DFT results

calcium magnesium nitride (0001)/magnesium fluoride (100) heterojunction, fit 2
functional: r²SCAN+rVV10 with HSE06 band edges
valence band step from MgF2 to CaMg2N2: 7.17 eV
conduction band step from MgF2 to CaMg2N2: 0.842 eV

a-HfO2 with a Bi3Au metal gate
functional: r²SCAN with HSE06 band edges
remark: a learned potential made the glass; doubtful
hole Schottky barrier: 3.52 eV

tantalum nitride (10-10) (P-62m)/tantalum(V) nitride (001) junction
functional: r²SCAN+rVV10
remark: this method failed a lab check: work of separation
work per unit area to separate the interface into two free surfaces: 3.79 J m⁻²

cubic lead titanate (100)/HgCdTe2(001) [zincblende (100)] heterojunction
functional: r²SCAN+rVV10 with HSE06 band edges
valence band step from HgCdTe2 to PbTiO3: -1.25 eV
conduction band step from HgCdTe2 to PbTiO3: 1.03 eV

Ti5Zn2C3 in R-3m
functional: DFT (r2SCAN)
G-modulus: 92 GPa
Young's modulus: 228 GPa

a-Al0.8Sr0.2O1.4/gallium nitride stack
functional: dielectric-dependent PBE0
remark: a learned potential made the glass
calculated band-gap energy of the gate insulator: 6.89 eV

vertical gallium(II) sulfide/hafnium nitride chloride heterostructure of monolayers
functional: HSE06 with r²SCAN's spin-orbit shift
calculated band gap E_g of HfNCl: 3.37 eV
calculated band gap E_g of GaS: 3.30 eV

Ca2PI(0001)/hexagonal silicon nitride (10-10) heterojunction
functional: r²SCAN+rVV10 with HSE06 band edges
valence band step from Si3N4 to Ca2PI: 0.130 eV
conduction band step from Si3N4 to Ca2PI: -3.34 eV

LiPd(10-11)/boron arsenate (100) junction
functional: r²SCAN+rVV10
d_min (film–substrate): 1.79 angstrom
interface dipole: -2.05 eV

P-3m1 TiTe2(0001) on F-43m AlAs(110)
functional: r²SCAN+rVV10 with HSE06 band edges
remark: this method failed a lab check: a barrier's change between two metals on one substrate
electron Schottky barrier: 1.13 eV
hole Schottky barrier: 0.851 eV

MgIn2GeN4 in I-42m
functional: hybrid DFT (HSE06)
calculated bandgap: 1.95 eV

barium magnesium niobate (11-20)/SiGe(110) heterojunction
functional: r²SCAN+rVV10 with HSE06 band edges
valence band step from SiGe to Ba3MgNb2O9: -4.03 eV
conduction band step from SiGe to Ba3MgNb2O9: -0.778 eV